- fluorinated monoclinic HfO2(-111), with 18.3 F per nm², then modified (O replaced by 2 F: 2.3 per nm²), recoil ejection of HfF4 from the surface, HfF4 with its shared ligands kicked outward normal to the surface, its Hf bonded to 3 surface F atoms and its F atoms making 2 bonds to surface Hf, Hf 1.52 Å under the uppermost atom, 1.31 nm², 0 K, one run at 10.42 eV recoil: r²SCAN molecular dynamics (remark: may be off, as the trajectory didn't conserve energy well) Δz of HfF4 at 20.04 fs 0.55 Å, Δz of HfF4 at 41.04 fs 1.04 Å, Δz of HfF4 at 65.04 fs 1.52 Å, Δz of HfF4 at 98.04 fs 2.04 Å, Δz of HfF4 at 142.74 fs 2.52 Å, Δz of HfF4 at 211.75 fs 3.00 Å